LiBrO3 (P63) by r²SCAN => formation energy -0.63 eV per atom; vs measured: LiBrO3 (phase not stated): formation enthalpy -347 kJ/mol, or -0.7193 eV/atom (298 K)
SrGa3Ge (I4mm) by r²SCAN => formation energy -0.41 eV per atom
Ba2Au3Zn (P-6m2) by GGA-PBE => formation energy -0.66 eV per atom
MgIrPt6 (Fm-3m) by r²SCAN => formation energy -0.32 eV per atom
TiNbSbO6 (P21/c) by r²SCAN => formation energy -2.59 eV per atom
BiHg3S4Cl (P63mc) by r²SCAN => formation energy -0.36 eV per atom
KTaTe2 (P21/m) by r2SCAN+rVV10 => formation energy -0.66 eV per atom
C40 TaSi2 (P6222) by r2SCAN+rVV10 => formation energy -0.49 eV per atom; vs measured: formation enthalpy -28.466 kcal/mol, or -0.41147 eV/atom (298 K)
KInS2 (R-3m) by r²SCAN => formation energy -1.13 eV per atom
RbAu3Zn4 (P4/mmm) by r²SCAN => formation energy -0.19 eV per atom
NiRhP3S (Pc) by r²SCAN => formation energy -0.61 eV per atom
CoAs2O6 (P-31m) by r²SCAN => formation energy -1.31 eV per atom